| crystal | space group | case | theory | elastic tensor component C33 [GPa] | elastic tensor component C44 [GPa] | Poisson's ratio (Voigt–Reuss–Hill average) | polycrystalline P-wave velocity [km/s] | transverse wave speed cT in a polycrystalline solid [km/s] | Debye temperature (elastic) [K] |
|---|---|---|---|---|---|---|---|---|---|
| CdMg5Se6 | P3m1 | - | HSE | 83.14 | 15.21 | 0.343 | 4.460 | 2.183 | 244.2 |
| SrMgPd2Zn | I-4m2 | - | GGA-PBEsol | 114.3 | 32.10 | 0.341 | 4.160 | 2.044 | 250.6 |
| SrCd2Bi2 | P-3m1 | - | DFT-LDA | 63.91 | 6.88 | 0.364 | 2.779 | 1.284 | 138.0 |
| IrNiCu3Al5 | P4mm | - | r²SCAN | 177.4 | 118.8 | 0.332 | 5.701 | 2.856 | 408.0 |
| Zr3TiC2Ga2 | P3m1 | in the Zr3TiC2Sn2 lattice | GGA-PBEsol | 182.2 | 70.65 | 0.180 | 5.959 | 3.722 | 476.4 |
| GeCO4 | I-4 | - | HSE | 116.1 | 54.02 | 0.228 | 5.795 | 3.441 | 508.3 |
| Sc4ZrZn5 | P4/mmm | - | GGA-PBEsol | 119.5 | 74.88 | 0.280 | 5.224 | 2.890 | 366.2 |
| Hf3ScBi2As2 | P3m1 | - | GGA-PBEsol | 160.2 | 95.05 | 0.279 | 4.018 | 2.224 | 262.9 |
| Sc4Sb2PSe | P4/mmm | - | GGA-PBEsol | 193.4 | 33.70 | 0.254 | 5.387 | 3.094 | 366.5 |
| HfRh4Cu2Si | P4/mmm | - | r²SCAN | 264.8 | 115.1 | 0.343 | 5.361 | 2.623 | 367.4 |
| Ti3MoRu2 | P4/mmm | - | GAM | 337.4 | 103.2 | 0.267 | 6.338 | 3.576 | 480.1 |
| Sr4RhAg3 | R-3m | - | r²SCAN | 61.08 | 16.43 | 0.310 | 3.135 | 1.645 | 180.8 |